Simulation summary

According to SevenNet-l3i5 (machine-learned potential), AgCu7 (R-3m) has a VRH shear modulus G of 36.22 GPa, an E_Hill of 99.64 GPa, an elastic stiffness constant C11 of 198.4 GPa, an elastic stiffness constant C12 of 112.9 GPa, an elastic stiffness constant C13 of 91.38 GPa and an elastic stiffness constant C33 of 214.1 GPa.